According to r²SCAN ΔSCF on r²SCAN+rVV10 geometries, a surface Zn atom (bonded to 3 O, and to Cl of the adsorbate; 0.1 Å below the adsorbate-free surface's top heavy atom; one of 2 alike) beside intact adsorbed HfCl4 on bare wurtzite ZnO(10-10) surface (surface concentration Γ = 0.75 nm⁻²) (remark: its lab check passed, but had no case like this; its calibration, in a metal, may not carry over) has a core-level Zn 2p3/2 binding energy (from the vacuum level of the adsorbate-free surface, calibrated to one measured line) of 1027.11 eV.